Calculated properties

Si(110) with a single hydrogen atom chemisorbed on each first-layer silicon atom, etch step (*Si)(*SiH)2SiF + HF(g) + NH3(g) → (*Si)(*SiH)SiF2 + *SiH2 + NH3(g) (HF breaking the Si-Si chain bond, with NH3 as the proton's relay), 1.25 nm² slab model by r2SCAN+rVV10 (remark: its k-points omit Γ, so the gap may be too wide) => vacuum-referenced highest occupied eigenvalue of the slab prior to the step -5.45 eV, pre-reaction lowest unoccupied energy level of the slab with respect to vacuum -3.37 eV, slab HOMO energy vs. vacuum after reaction, with any gas-phase product removed -5.50 eV, lowest unoccupied eigenvalue of the reacted slab, referenced to the vacuum level, with no gas-phase products present -3.45 eV
aminated monoclinic HfO2(001), with 3.8 bridging NH2 and 3.8 bridging OH per nm², after replacing 3.8 NH2 per nm² by Br, A = 1.05 nm² per surface cell by r2SCAN+rVV10 (remark: the starting surface has a lower form) => highest occupied state of the slab relative to the vacuum level -7.38 eV, lowest unoccupied state of the slab, referenced to the vacuum level -3.45 eV
Ge(110) with a single hydrogen atom chemisorbed on each first-layer germanium atom, etch step (*Ge)(*GeH)2GeH + H2O(g) + H2O(g) → (*Ge)(*GeH)GeH(OH) + *GeH2 + H2O(g) (H2O breaking the Ge-Ge chain bond, with a second H2O as the proton's relay), 1.36 nm² slab model by r2SCAN+rVV10 (remark: its k-points omit Γ, so the gap may be too wide) => vacuum-referenced highest occupied eigenvalue of the slab prior to the step -4.97 eV, pre-reaction lowest unoccupied energy level of the slab with respect to vacuum -2.84 eV, slab HOMO energy vs. vacuum after reaction, with any gas-phase product removed -5.16 eV
Cl adsorbed on clean GaAs(110), coverage 17.7 nm⁻², A = 1.35 nm² per surface cell by HSE06//r2SCAN+rVV10 (remark: a rebuilt layer, which a real surface needn't reach; r2SCAN+rVV10 missed its lab check on level shifts) => highest occupied state of the slab relative to the vacuum level -6.74 eV, lowest unoccupied state of the slab, referenced to the vacuum level -5.35 eV